compound  symmetry  method  remark  EFM − E_AFM for the lowest antiparallel configuration (RPA) [meV per magnetic atom]
V₂P₄S₁₃  P1̄  derived from the RPA on the spins' coupling (on r²SCAN+U's orbitals)  too small to rank the orders  1
FeMoCl₆  P6̄2m  derived from the RPA on the spins' coupling (on r²SCAN+U's orbitals)  -  137
InCrMo2O6  R3  derived from the RPA on the spins' coupling (on r²SCAN+U's orbitals)  -  182
LiAlMo₄O₈  Pmc2₁  derived from the RPA on the spins' coupling (on r²SCAN+U's orbitals)  -  160
MgVO₂  R3̄m  derived from the RPA on the spins' coupling (on r²SCAN+U's orbitals)  -  253
Bi₃FeO₆  Cmc2₁  derived from the RPA on the spins' coupling (on r²SCAN+U's orbitals)  too small to rank the orders  4
CuFe₂Cl₆  Cc  derived from the RPA on the spins' coupling (on r²SCAN+U's orbitals)  -  9
Mg₆Mo₂O₉  P3̄1m  derived from the RPA on the spins' coupling (on r²SCAN+U's orbitals)  -  475
Fe2O2(OH)2·H2O  P21  derived from the RPA on the spins' coupling (on r²SCAN+U's orbitals)  -  162
β-Ni₂P₂O₇  -  derived from the RPA on the spins' coupling (on r²SCAN+U's orbitals)  too small to rank the orders  3
Cr₂Ru₂O₁₁  R3̄c  derived from the RPA on the spins' coupling (on r²SCAN+U's orbitals)  -  381
SrCrO₂  P4/mmm  derived from the RPA on the spins' coupling (on r²SCAN+U's orbitals)  -  244